Computed values

The reaction RuCpEt(CO)2 → Ru(C5H5)Et(CO)* + CO* (RuCpEt(CO)2 = dicarbonyl(cyclopentadienyl)(ethyl)ruthenium) at a full inhibitor layer of acetylacetone (enol) (bound by Hacac → C5H7O2* + ½ H2; 3.4 per nm²) on clean (100)-oriented TiN surface (1.78 nm² supercell, gas pressure 10 Pa) was studied in transition-state theory on optB88-vdW//r²SCAN+rVV10 (remark: not checked against measurements; from a constrained structure, not a true saddle; with estimated vibrations), where its log10 of the fraction of impinging molecules that react at 250 °C equals -40.1.
The reaction MoF6 → MoF4* + F* + F* at a full inhibitor layer of trimethoxy(propyl)silane (bound by Si(nPr)(OMe)3 → SiC5H13O2* + CH2O* + ½ H2; 2.0 per nm²), less one molecule per cell, on bare Mo(110) slab (1.54 nm² supercell, gas pressure 10 Pa) was studied in transition-state theory on rev-vdW-DF2//r²SCAN+rVV10 (remark: not checked against measurements; an upper limit; with estimated vibrations), where its log10 of the fraction of impinging molecules that react at 400 °C equals 0.0.
Within transition-state theory on rev-vdW-DF2//r²SCAN+rVV10, the reaction OH* + OctPO3H2 → C8H18O3P* + H2O (with further changes of bonds; OctPO3H2 = octylphosphonic acid) on amorphous HfO2 with 6.7 OH per nm² (2.39 nm² cell, gas at 10 Pa) (remark: this method missed its lab check on sticking probabilities; a lower path may exist; no saddle was found; one patch of a glass that a learned potential made; with estimated vibrations) is found to have a log10 of the fraction of impinging molecules that react at 250 °C of 0.0.
Within transition-state theory on r²SCAN+rVV10, the reaction [C6H6N]* + HfCp(OMe)3 → OMe* + [C6H6N]Hf(C5H5)(OMe)2 (HfCp(OMe)3 = (cyclopentadienyl)trimethoxohafnium) at a full inhibitor layer of aniline (bound by aniline → C6H6N* + ½ H2; 5.4 per nm²) on bare Cu(111) slab (1.48 nm² supercell, gas pressure 10 Pa) (remark: not checked against measurements; a surface atom is drawn up, over an unknown barrier; no saddle was found; the products lie above the transition state; with estimated vibrations) is found to have a log10 of the fraction of impinging molecules that react at 250 °C of -23.9.